Computed values

Task: estimate the PBEsol result for orthorhombic Cu6AlSi [Pmm2].
Answer: formation enthalpy -0.16 eV atom⁻¹

Q: What does PBE give for tetragonal Pb2RuSnO6 [I4/m]?
A: The formation enthalpy is -1.13 eV atom⁻¹.

Task: estimate the r²SCAN+rVV10 result for monoclinic SnCdO2 [P21/m].
Answer: formation enthalpy -1.28 eV atom⁻¹

Q: What does LDA give for PbSi3C3Sn [P3m1] (remark: doubtful: it includes the strain energy of another functional's geometry)?
A: The formation enthalpy is 0.02 eV atom⁻¹.

Task: estimate the PBE result for cubic IrMnCoSi [F-43m].
Answer: formation enthalpy -0.47 eV atom⁻¹

Task: estimate the PBE+U result for monoclinic Li2PdCrO4 [C2/m].
Answer: formation enthalpy -1.84 eV atom⁻¹

Task: estimate the PBE result for tetragonal TiCo2Nb [P4/mmm] (remark: not the ground state; doubtful: it includes the strain energy of another functional's geometry).
Answer: formation enthalpy -0.20 eV atom⁻¹

Task: estimate the LDA result for tetragonal Ba2ZrSnO6 [P4/mmm] (remark: doubtful: it includes the strain energy of another functional's geometry).
Answer: formation enthalpy -3.12 eV atom⁻¹

Q: What does SevenNet-l3i5 (machine-learned potential) give for MgZn4O5 [Cm]?
A: The formation enthalpy is -1.67 eV atom⁻¹.

Task: estimate the SevenNet-l3i5 (machine-learned potential) result for Pr3CdC [Pm-3m].
Answer: formation enthalpy -0.20 eV atom⁻¹

Q: What does PBEsol give for cubic Ti6IrAu [Pm-3]?
A: The formation enthalpy is -0.49 eV atom⁻¹.

Q: What does PBE+D3(BJ) give for InGaSe2 [P63mc]?
A: The formation enthalpy is -0.49 eV atom⁻¹.

Task: estimate the LDA result for monoclinic Al6PAs5 [Pm] (remark: doubtful: it includes the strain energy of another functional's geometry).
Answer: formation enthalpy -0.49 eV atom⁻¹

Task: estimate the PBEsol result for tetragonal ordered W0.5Mo0.5S3 [P4/mmm].
Answer: formation enthalpy -0.03 eV atom⁻¹

Q: What does PBE+D3 give for trigonal ordered Sn0.2Si0.8C [P3m1] (remark: doubtful: it includes the strain energy of another functional's geometry)?
A: The formation enthalpy is 0.07 eV atom⁻¹.

Q: What does r2SCAN give for tetragonal sodium lanthanum titanate (NaLaTi2O6) [P4/mmm]?
A: The formation enthalpy is -3.38 eV atom⁻¹.

Q: What does PBE+D3 give for cubic CsHgCl3 [Pm-3m]?
A: The formation enthalpy is -1.32 eV atom⁻¹.

Task: estimate the MACE-MPA-0 (machine-learned potential) result for tetragonal Ba3ZnP2O [P4/mmm].
Answer: formation enthalpy -1.28 eV atom⁻¹

Task: estimate the SCAN result for Cr2SeTe [P-3m1] (remark: doubtful: it includes the strain energy of another functional's geometry).
Answer: formation enthalpy -0.54 eV atom⁻¹

Task: estimate the PBE result for monoclinic GeSi2O6 [C2].
Answer: formation enthalpy -2.30 eV atom⁻¹

Q: What does r2SCAN give for monoclinic ordered Hf0.25Zr0.25Ti0.5O2 [Pm]?
A: The formation enthalpy is -3.55 eV atom⁻¹.

Task: estimate the r²SCAN+rVV10 result for NaCl-type tin monoselenide.
Answer: formation enthalpy -0.45 eV atom⁻¹
In experiments on SnSe (Pnma), the formation enthalpy is -88.7 kJ/mol (298.15 K).

Q: What does PET-OMAD-S (machine-learned potential) give for hexagonal Be3Sn [P-6m2]?
A: The formation enthalpy is 0.71 eV atom⁻¹.

Task: estimate the optB88-vdW result for trigonal Ga5AlAs5Bi [P3m1].
Answer: formation enthalpy -0.27 eV atom⁻¹